Simulation summary

## cubic Si (space group Fd-3m, cubic), Si-site Mn impurity at the 90-degree Shockley partial dislocation, Burgers vector 1/6⟨112⟩, line along ⟨110⟩, glide plane (111), core structure: glide set, with the double-period reconstruction, one defect per 15.4 Å of line
r2SCAN results
shortest bond length of Mn at the dislocation core in the -1 charge state: 2.36 Å
Löwdin Q(Mn), core site, charge state -1: 0.90 e
Hirshfeld-projected atomic moment of manganese at the dislocation core for defect charge -1: 3.74 μB
core-centre distance of the minimum-energy site, charge -1: 0.7 Å
ΔV/V (Voronoi) of its most favorable site in the clean core (q = -1): 2.2 %